Calculated properties

[SevenNet-l3i5 (machine-learned potential)] ZrTi3O8 (Cm): alloy formation enthalpy from the C2/m parent compounds TiO2 and ZrO2 = 14.66 meV atom⁻¹